Calculated properties

| Crystal | Case | Method | Remark | Shortest cell edge in the pseudocubic setting [Å] | Intermediate axis length of the pseudocubic unit cell [Å] | Longest pseudocubic lattice constant [Å] |
|---|---|---|---|---|---|---|
| antipolar Pbca phase of Hf0.5Zr0.5O2 with Ga substituted on 6.25% of the cation sites and 1.56% of the O sites vacant for charge compensation | Hf15Zr15Ga2O63 SQS supercell, one configuration, matched to the polar phase's (111) plane at -3% biaxial strain, own lowest-energy orientation | GGA-PBEsol | not checked against measurements | 4.943 | 5.016 | 5.169 |
| non-polar orthorhombic (Pbcn) HfO2 with Zr on 50% of the cation sites | stress-free, one quasi-random Hf16Zr16O64 cell | GGA-PBEsol | - | 4.944 | 5.200 | 5.698 |
| tetragonal P42/nmc phase of HfO2 with Gd (12.5% of cation sites) and Ce (6.25% of cation sites), charge-balanced by vacancies on 3.12% of the O sublattice | relaxed lattice parameters and positions (zero stress), one Hf26Gd4Ce2O62 SQS, no configurational averaging | HSE06 | not checked against measurements; the tetragonal cell is distorted, and is tetragonal only on average | 5.130 | 5.143 | 5.229 |
| (Al, Sc)-codoped Pbcn HfO2 with 6.25% Al and 6.25% Sc on the cation sublattice and 3.12% compensating vacancies on the O sublattice | relaxed lattice parameters and positions (zero stress), one Hf28Al2Sc2O62 SQS, no configurational averaging | r2SCAN+rVV10 | not checked against measurements | 4.922 | 5.160 | 5.602 |
| antipolar Pbca phase of ZrO2 with In substituted on 12.5% of the cation sites and 3.12% of the O sites vacant for charge compensation | relaxed lattice parameters and positions (zero stress), one Zr28In4O62 SQS, no configurational averaging | r²SCAN | not checked against measurements | 5.071 | 5.124 | 5.266 |
| monoclinic (P21/c) HfO2 with Fe on 6.25% of the cation sites and compensating vacancies on 1.56% of the O sites | stress-free, one quasi-random Hf30Fe2O63 cell | r²SCAN | not checked against measurements | 5.114 | 5.159 | 5.293 |
| Ge-substituted Pca2₁ ZrO2, 6.25% of cation sites | Zr30Ge2O64 SQS supercell, one configuration, matched to the polar phase's (111) plane at -1% biaxial strain, own lowest-energy orientation | r²SCAN | not checked against measurements | 5.035 | 5.056 | 5.308 |
| antipolar orthorhombic (Pbca) HfO2 with uncompensated vacancies on 1.56% of the O sites | clamped to the polar phase's (111) plane at 0% biaxial strain, in its own lowest orientation, Hf32O63 cell | r²SCAN | not checked against measurements | 5.014 | 5.054 | 5.234 |
| Ge-substituted Pca2₁ Hf0.5Zr0.5O2, 6.25% of cation sites | Hf15Zr15Ge2O64 SQS supercell, one configuration, matched to the polar phase's (001) plane at +1% biaxial strain, own lowest-energy orientation | r2SCAN+rVV10 | not checked against measurements | 4.996 | 5.068 | 5.330 |
| Ca-substituted m-phase HfO2 (P21/c) with a Ca cation fraction of 3.12% and a compensating O-vacancy fraction of 1.56% | Hf31CaO63 SQS supercell, one configuration, matched to the polar phase's (001) plane at -1% biaxial strain, own lowest-energy orientation | GGA-PBEsol | not checked against measurements | 4.971 | 5.180 | 5.315 |
| monoclinic HfO2 (P21/c) | epitaxial constraint: polar phase (001), biaxial strain +3%, orientation chosen by lowest energy for this phase | GGA-PBEsol | not checked against measurements | 5.075 | 5.168 | 5.385 |
| tetragonal (P42/nmc) Hf0.5Zr0.5O2 with Ho on 6.25% of the cation sites and compensating vacancies on 1.56% of the O sites | stress-free, one quasi-random Hf15Zr15Ho2O63 cell | r2SCAN+rVV10 | not checked against measurements | 5.080 | 5.089 | 5.166 |